Ag2CdGeTe4 (space group I-4) was studied in r2SCAN, where its shear modulus G equals 14 GPa and its modulus of elasticity equals 38 GPa.
Within r2SCAN, ZnBe<sub>2</sub>N<sub>2</sub> (space group R-3m, #166) is found to have a shear modulus G of 50 GPa and a modulus of elasticity of 136 GPa.
ReIrBe<sub>2</sub> (space group Fm-3m, #225) was studied in r2SCAN, where its shear modulus G equals 93 GPa and its modulus of elasticity equals 245 GPa.
Li<sub>3</sub>Ba<sub>2</sub>AgTe<sub>4</sub> (space group Pmc2<sub>1</sub>, #26) was studied in r2SCAN, where its shear modulus G equals 17 GPa and its modulus of elasticity equals 43 GPa.